First-principles data

According to HSEsol, WNi4Ag3 (space group I4/mmm) has a density of states within about 0.2 eV of the Fermi level of 0.381 states/eV per atom. According to vdW-DF2, SrNi3B (space group Imma) has a density of states within about 0.2 eV of the Fermi level of 0.458 states/eV per atom. At the r²SCAN level, TiRu2MoN4 (space group P3m1) shows a density of states within about 0.2 eV of the Fermi level of 0.675 states/eV per atom. According to HSE06, UPt2Sn (space group P63/mmc) ((0001) in-plane biaxial strain of +0.8%) has a density of states within about 0.2 eV of the Fermi level of 0.563 states/eV per atom, a spin polarisation near the Fermi level of 4.81 % and a largest spin moment on one atom of 1.947 μB. At the LDA level, Hf2CoAl3 (space group Cmmm) shows a density of states within about 0.2 eV of the Fermi level of 0.741 states/eV per atom. At the LDA level, Au2InSn (space group Pmmn) (orthorhombic Pmmn starting cell) shows a density of states within about 0.2 eV of the Fermi level of 0.328 states/eV per atom. At the AM05+SOC level, Fe3Si2 (space group R-3m) shows a density of states within about 0.2 eV of the Fermi level of 0.763 states/eV per atom, a largest spin moment on one atom of 1.565 μB and a largest orbital moment on one atom, in size of 0.048 μB. According to WC, TaTi2C2 (space group P63/mmc) has a density of states within about 0.2 eV of the Fermi level of 0.637 states/eV per atom.